r2SCAN meta-GGA gives ScNbAs (space group Pnma) a Sc 3d PDOS per atom integrated over occupied states of 1.9, a scandium 3d band centre (filled states only, Fermi level at zero) of -1.76 eV, a Nb 4d PDOS per atom integrated over occupied states of 4.4, a niobium 4d band centre (filled states only, Fermi level at zero) of -1.99 eV, an As 4s PDOS per atom integrated over occupied states of 1.5 and an arsenic 4s band centre (filled states only, Fermi level at zero) of -11.78 eV. r2SCAN+rVV10 gives Rb₃La₂AcTe₆ (space group C2/m) an Ac 5f PDOS per atom integrated over occupied states of 0.4, an occupied Ac 5f band center relative to the valence band maximum of -1.91 eV, a Te 5s PDOS per atom integrated over occupied states of 1.7, an occupied Te 5s band center relative to the valence band maximum of -9.46 eV, a Te 5p PDOS per atom integrated over occupied states of 4.8 and an occupied Te 5p band center relative to the valence band maximum of -1.12 eV. r2SCAN meta-GGA gives ScIrPtZn (space group F4̄3m) a Sc 3d PDOS per atom integrated over occupied states of 2.0, a scandium 3d band centre (filled states only, Fermi level at zero) of -3.29 eV, an Ir 5d PDOS per atom integrated over occupied states of 8.3, an iridium 5d band centre (filled states only, Fermi level at zero) of -2.85 eV, a Pt 5d PDOS per atom integrated over occupied states of 9.1 and a platinum 5d band centre (filled states only, Fermi level at zero) of -4.02 eV. r2SCAN meta-GGA predicts that HfZrO4 (space group P-1) has a Hf 5d PDOS per atom integrated over occupied states of 1.7, an occupied Hf 5d band center relative to the valence band maximum of -3.36 eV, a Zr 4d PDOS per atom integrated over occupied states of 1.7, an occupied Zr 4d band center relative to the valence band maximum of -3.32 eV, an O 2p PDOS per atom integrated over occupied states of 4.9 and an occupied O 2p band center relative to the valence band maximum of -2.34 eV. r2SCAN meta-GGA predicts that Tl₂Ba₄O₆(CO₃) (space group Cm) has a Tl 6s PDOS per atom integrated over occupied states of 0.9, an occupied Tl 6s band center relative to the valence band maximum of -4.92 eV, a Tl 6p PDOS per atom integrated over occupied states of 0.8, an occupied Tl 6p band center relative to the valence band maximum of -2.26 eV, a Ba 5p PDOS per atom integrated over occupied states of 5.9 and an occupied Ba 5p band center relative to the valence band maximum of -11.00 eV. r2SCAN meta-GGA predicts that Li₂HgS₂ (space group C2/m) has a Hg 5d PDOS per atom integrated over occupied states of 9.9, an occupied Hg 5d band center relative to the valence band maximum of -6.33 eV, a S 3p PDOS per atom integrated over occupied states of 5.2 and an occupied S 3p band center relative to the valence band maximum of -1.50 eV. r2SCAN meta-GGA predicts that TiCrAs (space group P6̄2m) has a Ti 3d PDOS per atom integrated over occupied states of 3.0, a titanium 3d band centre (filled states only, Fermi level at zero) of -2.13 eV, a Cr 3d PDOS per atom integrated over occupied states of 5.2, a chromium 3d band centre (filled states only, Fermi level at zero) of -2.32 eV, an As 4s PDOS per atom integrated over occupied states of 1.5 and an arsenic 4s band centre (filled states only, Fermi level at zero) of -12.63 eV. r2SCAN meta-GGA predicts that PrPdPb (space group P6̄2m) has a Pr 5d PDOS per atom integrated over occupied states of 2.1, a praseodymium 5d band centre (filled states only, Fermi level at zero) of -2.25 eV, a Pd 4d PDOS per atom integrated over occupied states of 9.3, a palladium 4d band centre (filled states only, Fermi level at zero) of -3.28 eV, a Pb 6s PDOS per atom integrated over occupied states of 1.5 and a lead 6s band centre (filled states only, Fermi level at zero) of -9.00 eV. r2SCAN meta-GGA gives YCo₂Sn₂ (space group P2₁/m) a Sn 5p PDOS per atom integrated over occupied states of 3.0 and a tin 5p band centre (filled states only, Fermi level at zero) of -3.23 eV. r2SCAN meta-GGA gives ScZrNiSi₂ (space group C2/m) a Si 3p PDOS per atom integrated over occupied states of 3.1 and a silicon 3p band centre (filled states only, Fermi level at zero) of -3.25 eV. r2SCAN+rVV10 gives Tl₃CaPu₂Te₆ (space group C2/m) a Te 5s PDOS per atom integrated over occupied states of 1.7, a tellurium 5s band centre (filled states only, Fermi level at zero) of -10.46 eV, a Te 5p PDOS per atom integrated over occupied states of 4.5 and a tellurium 5p band centre (filled states only, Fermi level at zero) of -1.93 eV. r2SCAN+rVV10 gives CsBaSbSe₄ (space group P2₁/m) a Cs 5p PDOS per atom integrated over occupied states of 6.0, an occupied Cs 5p band center relative to the valence band maximum of -7.76 eV, a Ba 5p PDOS per atom integrated over occupied states of 6.0, an occupied Ba 5p band center relative to the valence band maximum of -12.24 eV, a Sb 5s PDOS per atom integrated over occupied states of 1.4 and an occupied Sb 5s band center relative to the valence band maximum of -10.28 eV. r2SCAN+rVV10 gives C₁₄H₈CuF₄N₄O₄ (space group P1̄) a N 2p PDOS per atom integrated over occupied states of 3.7, an occupied N 2p band center relative to the valence band maximum of -5.74 eV, a H 1s PDOS per atom integrated over occupied states of 0.6, an occupied H 1s band center relative to the valence band maximum of -7.39 eV, a F 2p PDOS per atom integrated over occupied states of 5.2 and an occupied F 2p band center relative to the valence band maximum of -6.63 eV. r2SCAN meta-GGA gives AgHf₂(PO₄)₃ (space group R3̄c) an Ag 4d PDOS per atom integrated over occupied states of 10, an occupied Ag 4d band center relative to the valence band maximum of -0.88 eV, a Hf 5d PDOS per atom integrated over occupied states of 1.7, an occupied Hf 5d band center relative to the valence band maximum of -4.64 eV, a P 3p PDOS per atom integrated over occupied states of 1.0 and an occupied P 3p band center relative to the valence band maximum of -5.73 eV. r2SCAN meta-GGA predicts that Fe₁₂NiGe₃ (space group Pm3̄m) has a Ge 4p PDOS per atom integrated over occupied states of 3.4 and a germanium 4p band centre (filled states only, Fermi level at zero) of -4.61 eV. r2SCAN meta-GGA predicts that Sc₂Co₃ (space group Immm) has a Sc 3d PDOS per atom integrated over occupied states of 1.9, a scandium 3d band centre (filled states only, Fermi level at zero) of -2.04 eV, a Co 3d PDOS per atom integrated over occupied states of 7.8 and a cobalt 3d band centre (filled states only, Fermi level at zero) of -2.44 eV. r2SCAN meta-GGA gives ordered SrIr₂In₀.₅Ga₁.₅ (space group P4̄m2) an Ir 5d PDOS per atom integrated over occupied states of 8.3, an iridium 5d band centre (filled states only, Fermi level at zero) of -2.19 eV, an In 5s PDOS per atom integrated over occupied states of 1.2, an indium 5s band centre (filled states only, Fermi level at zero) of -6.13 eV, an In 5p PDOS per atom integrated over occupied states of 2.0 and an indium 5p band centre (filled states only, Fermi level at zero) of -3.68 eV. r2SCAN meta-GGA gives SrRhAl₄ (space group Pmma) a Rh 4d PDOS per atom integrated over occupied states of 8.5, a rhodium 4d band centre (filled states only, Fermi level at zero) of -3.22 eV, an Al 3p PDOS per atom integrated over occupied states of 2.3 and an aluminum 3p band centre (filled states only, Fermi level at zero) of -2.98 eV. r2SCAN meta-GGA gives Li₂PdGa (space group F4̄3m) a Pd 4d PDOS per atom integrated over occupied states of 9.4, a palladium 4d band centre (filled states only, Fermi level at zero) of -3.28 eV, a Ga 4s PDOS per atom integrated over occupied states of 1.3, a gallium 4s band centre (filled states only, Fermi level at zero) of -6.53 eV, a Ga 4p PDOS per atom integrated over occupied states of 2.6 and a gallium 4p band centre (filled states only, Fermi level at zero) of -2.41 eV. r2SCAN meta-GGA predicts that BaBiNbO₆ (space group P3̄1c) has a Nb 4d PDOS per atom integrated over occupied states of 2.5, an occupied Nb 4d band center relative to the valence band maximum of -2.96 eV, an O 2p PDOS per atom integrated over occupied states of 5.0 and an occupied O 2p band center relative to the valence band maximum of -1.55 eV. r2SCAN meta-GGA gives ErCuP₂ (space group Pnma) an Er 5d PDOS per atom integrated over occupied states of 2.2, a Cu 3d PDOS per atom integrated over occupied states of 9.7, a copper 3d band centre (filled states only, Fermi level at zero) of -3.45 eV, a P 3p PDOS per atom integrated over occupied states of 3.8 and a phosphorus 3p band centre (filled states only, Fermi level at zero) of -3.86 eV. r2SCAN+rVV10 gives AgHg₂I (space group R3m) an Ag 4d PDOS per atom integrated over occupied states of 9.9, an occupied Ag 4d band center relative to the valence band maximum of -4.78 eV, a Hg 5d PDOS per atom integrated over occupied states of 10, an occupied Hg 5d band center relative to the valence band maximum of -7.23 eV, an I 5p PDOS per atom integrated over occupied states of 5.5 and an occupied I 5p band center relative to the valence band maximum of -3.78 eV. r2SCAN meta-GGA gives Sr₃Au₄ (space group Immm) an Au 5d PDOS per atom integrated over occupied states of 9.9 and a gold 5d band centre (filled states only, Fermi level at zero) of -4.55 eV. r2SCAN+rVV10 predicts that Cs5H2F3 (space group C2/m) has a Cs 5p PDOS per atom integrated over occupied states of 5.9, an occupied Cs 5p band center relative to the valence band maximum of -8.00 eV, a H 1s PDOS per atom integrated over occupied states of 1.6, an occupied H 1s band center relative to the valence band maximum of -0.23 eV, a F 2p PDOS per atom integrated over occupied states of 5.8 and an occupied F 2p band center relative to the valence band maximum of -3.04 eV.